DFT results

InGaZnO4 in the amorphous state, Zn atom (bonded to 3 O; to 4 O without the defect; 1.62 Å from the defect) at an O vacancy (charge 0; the missing O was bonded to 1 In, 1 Ga and 1 Zn; nearest metals Zn at 1.6 Å, Ga at 1.9 Å, In at 1.9 Å, Ga at 2.6 Å and Ga at 3.0 Å) / r2SCAN (remark: such values missed their lab check; a learned potential made the glass) / quadrupole coupling C_Q of ⁶⁷Zn: 14.0 MHz / field-gradient asymmetry η: 0.37